Calculations on the reaction SiH4(g) + Cl* → H* + SiH3Cl(g) (exchange with a surface group; the two bonds swap partners) at a surface Ge atom next to Ge on Cl-covered Si(001)-2×1 (2.36 nm² cell) with HSE06-D3(BJ)//r2SCAN+rVV10 (remark: not checked against measurements) yield an adsorption energy before reaction (negative if bound) of -0.18 eV.